Calculated properties

compound	case	theory	remark	result
gas-phase dissociative electron attachment e⁻ + MoMe6 → MoMe5⁻ + CH3	-	B2GP-PLYP-D3(BJ)//ωB97X-D3(BJ)	not checked against measurements	minimum energy thermochemically required for the reaction at 0 K 0.02 eV
InGaZnO4 (amorphous, low density, 4.75 g/cm³)	Zn atom (bonded to 4 O; 3.10 Å from the defect) at interstitial H (charge -1; as H on metal; nearest metals Ga at 1.6 Å, In at 2.9 Å, Zn at 2.9 Å, In at 3.1 Å and Zn at 3.1 Å)	r²SCAN	not checked against measurements; a learned potential made the glass; the structure isn't a minimum in HSE06; usually not the lowest form at this charge; includes a lasting rearrangement of the glass; without the cell's charged background, about 0.2 eV higher per unit of positive charge; with the core hole its sign may differ	initial-state contribution to the Zn 1s binding energy shift from the average over Zn atoms in the defect-free film -0.49 eV; initial-state ΔBE(Zn 1s) vs. the same atom without the defect -0.07 eV